Formula	Space group	System	Theory	Remark	Surface energy γ [J m-2]
orthorhombic ZrMoO4(100) surface	#65	13.4 Å thin film	MACE-MPA-0 (machine-learned potential)	-	0.77
tetragonal Ti3MnPd4(110) surface	#123	6.5 Å thin film	GGA-PBEsol	-	2.00
tetragonal HfTa4Si3(101) surface	#140	9.0 Å thin film	HISS	doubtful: it includes the strain energy of another functional's geometry	2.11
CaMgLa2	P4mm	(110) surface, 7.8 Å film	r²SCAN+SOC	doubtful: it includes the strain energy of another functional's geometry	0.67
trigonal PdAuIn2(10-10) surface	#164	3.6 Å thin film	r²SCAN	-	0.81
orthorhombic AgCu5(010) surface	#38	5.3 Å thin film	r²SCAN	-	1.52
monoclinic Pd2NiAu3Sn6(110) surface	#12	4.0 Å thin film	HSE	doubtful: it includes the strain energy of another functional's geometry	0.81
tetragonal MgSc5Ni4(110) surface	#123	4.5 Å thin film	r²SCAN	-	1.26
SrNiGa3	I4mm	(100) surface, 6.4 Å film	r²SCAN+rVV10	-	1.18
trigonal BaZrPd2Sb2(11-20) surface	#164	9.1 Å thin film	SOGGA	doubtful: it includes the strain energy of another functional's geometry	1.03
tetragonal Ba2La4As3N2(101) surface	#139	14.3 Å thin film	r²SCAN+SOC	doubtful: it includes the strain energy of another functional's geometry	0.70
NiAs-type NbS(10-10) surface	#194	16.9 Å thin film	r²SCAN	-	0.85
rhombohedral Ag2Cu3(10-11) surface	#166	9.4 Å thin film	HSE	doubtful: it includes the strain energy of another functional's geometry	0.97
hexagonal HfNi6Si6(10-11) surface	#191	7.4 Å thin film	SOGGA	doubtful: it includes the strain energy of another functional's geometry	2.12
monoclinic Zr2NiCu(010) surface	#11	6.2 Å thin film	GGA-PBEsol	-	2.03
tetragonal Sc2HfGa(110) surface	#123	9.0 Å thin film	MS-PBEl	doubtful: it includes the strain energy of another functional's geometry	1.32
cubic NbCoNiAl(110) surface	#216	4.2 Å thin film	HSE	doubtful: it includes the strain energy of another functional's geometry	2.21
hexagonal Sr3AuIn3Ge2(10-10) surface	#189	19.6 Å thin film	GGA-PBEsol	-	0.80
trigonal InBSb2(11-20) surface	#156	6.1 Å thin film	GGA-PBEsol	-	0.11
MgNi5	Cmmm	(100) surface, 10.7 Å film	GGA-PBEsol	-	2.20
hexagonal CrRu3(11-20) surface	#187	8.0 Å thin film	OFR2	doubtful: it includes the strain energy of another functional's geometry	3.17
orthorhombic GaB2P3(100) surface	#44	10.1 Å thin film	SevenNet-l3i5 (machine-learned potential)	-	0.96
orthorhombic ZrNi5B2(100) surface	#71	5.1 Å thin film	PET-OMat-S (machine-learned potential)	-	2.34
KTlSe2	I4/mcm	(100) surface, 12.0 Å film	r²SCAN+D3(BJ)-ATM	-	0.33